Q: What does r2SCAN meta-GGA give for cubic Y₄SiAs₃ [#221]?
A: The ρph(300 K) along the best-conducting direction (r2SCAN) is 22.67 μΩ-cm, the resistivity anisotropy ρ_max/ρ_min (r2SCAN) is 1, the phonon-limited resistivity at 77 K from the Ziman formula (r2SCAN) is 2.52 μΩ-cm, the r2SCAN phonon-limited TCR at 300 K is 0.38 % per K, the electron transport lifetime τtr at 300 K (Drude model, r2SCAN) is 19.8 fs and the plasma energy ħω_p (r2SCAN) is 3.30 eV.

Q: What does r2SCAN meta-GGA give for rhombohedral LuHfC₂ [#166]?
A: The ρph(300 K) along the best-conducting direction (r2SCAN) is 8.78 μΩ-cm, the resistivity anisotropy ρ_max/ρ_min (r2SCAN) is 1.02, the phonon-limited resistivity at 77 K from the Ziman formula (r2SCAN) is 0.55 μΩ-cm, the r2SCAN phonon-limited TCR at 300 K is 0.495 % per K, the electron transport lifetime τtr at 300 K (Drude model, r2SCAN) is 14.0 fs and the plasma energy ħω_p (r2SCAN) is 6.28 eV.

Task: estimate the r2SCAN meta-GGA result for hexagonal Sc₂B₂S [#187].
Answer: ρph(300 K) along the best-conducting direction (r2SCAN) 14.54 μΩ-cm, resistivity anisotropy ρ_max/ρ_min (r2SCAN) 1.83, phonon-limited resistivity at 77 K from the Ziman formula (r2SCAN) 0.67 μΩ-cm, phonon-limited TCR at 300 K 0.49 % per K, electron transport lifetime τtr at 300 K (Drude model, r2SCAN) 15.4 fs and plasma energy ħω_p (r2SCAN) 4.30 eV

Q: What does r2SCAN meta-GGA give for tetragonal SrPdPtH₃ [#107]?
A: The ρph(300 K) along the best-conducting direction (r2SCAN) is 31.94 μΩ-cm, the resistivity anisotropy ρ_max/ρ_min (r2SCAN) is 3.24, the phonon-limited resistivity at 77 K from the Ziman formula (r2SCAN) is 7.25 μΩ-cm, the r2SCAN phonon-limited TCR at 300 K is 0.452 % per K, the electron transport lifetime τtr at 300 K (Drude model, r2SCAN) is 6.8 fs and the plasma energy ħω_p (r2SCAN) is 4.15 eV.

Q: What does r2SCAN meta-GGA give for orthorhombic ScRhPd₄H₄ [#65]?
A: The ρph(300 K) along the best-conducting direction (r2SCAN) is 46.47 μΩ-cm, the resistivity anisotropy ρ_max/ρ_min (r2SCAN) is 1.98, the phonon-limited resistivity at 77 K from the Ziman formula (r2SCAN) is 8.21 μΩ-cm, the phonon-limited TCR at 300 K is 0.421 % per K, the electron transport lifetime τtr at 300 K (Drude model, r2SCAN) is 5.6 fs and the plasma energy ħω_p (r2SCAN) is 3.69 eV.

Task: estimate the r2SCAN meta-GGA result for tetragonal LuPd₂Au [#123].
Answer: ρph(300 K) along the best-conducting direction (r2SCAN) 6.98 μΩ-cm, resistivity anisotropy ρ_max/ρ_min (r2SCAN) 1.75, phonon-limited resistivity at 77 K from the Ziman formula (r2SCAN) 1.89 μΩ-cm, r2SCAN phonon-limited TCR at 300 K 0.348 % per K, τ_Drude(300 K) 48.8 fs and plasma energy ħω_p (r2SCAN) 3.21 eV

Q: What does r2SCAN meta-GGA give for Mg2RhPt [Fm-3m]?
A: The ρph(300 K) along the best-conducting direction (r2SCAN) is 3.65 μΩ-cm, the resistivity anisotropy ρ_max/ρ_min (r2SCAN) is 1, the phonon-limited resistivity at 77 K from the Ziman formula (r2SCAN) is 0.63 μΩ-cm, the r2SCAN phonon-limited TCR at 300 K is 0.36 % per K, the electron transport lifetime τtr at 300 K (Drude model, r2SCAN) is 33.5 fs and the plasma energy ħω_p (r2SCAN) is 6.33 eV.

Q: What does r2SCAN meta-GGA give for tetragonal ZrAuIn₂ [#123]?
A: The ρph(300 K) along the best-conducting direction (r2SCAN) is 17.72 μΩ-cm.

Task: estimate the r2SCAN meta-GGA result for hexagonal LiHg₃ [#194].
Answer: ρph(300 K) along the best-conducting direction (r2SCAN) 24.29 μΩ-cm, resistivity anisotropy ρ_max/ρ_min (r2SCAN) 1.36, phonon-limited resistivity at 77 K from the Ziman formula (r2SCAN) 7.07 μΩ-cm, r2SCAN phonon-limited TCR at 300 K 0.34 % per K, τ_Drude(300 K) 3.8 fs and plasma energy ħω_p (r2SCAN) 6.58 eV

Task: estimate the r2SCAN meta-GGA result for rhombohedral ScHfP₂ [#166].
Answer: ρph(300 K) along the best-conducting direction (r2SCAN) 16.73 μΩ-cm, resistivity anisotropy ρ_max/ρ_min (r2SCAN) 1.07, phonon-limited resistivity at 77 K from the Ziman formula (r2SCAN) 2.30 μΩ-cm, r2SCAN phonon-limited TCR at 300 K 0.38 % per K, electron transport lifetime τtr at 300 K (Drude model, r2SCAN) 9.3 fs and plasma energy ħω_p (r2SCAN) 5.56 eV

Task: estimate the r2SCAN meta-GGA result for cubic LiMg₂Tl [#225].
Answer: ρph(300 K) along the best-conducting direction (r2SCAN) 29.28 μΩ-cm

Task: estimate the r2SCAN meta-GGA result for trigonal Rh₃ZnAl₂ [#164].
Answer: ρph(300 K) along the best-conducting direction (r2SCAN) 3.02 μΩ-cm, resistivity anisotropy ρ_max/ρ_min (r2SCAN) 1.39, phonon-limited resistivity at 77 K from the Ziman formula (r2SCAN) 0.42 μΩ-cm, r2SCAN phonon-limited TCR at 300 K 0.38 % per K, τ_Drude(300 K) 55.8 fs and plasma energy ħω_p (r2SCAN) 5.13 eV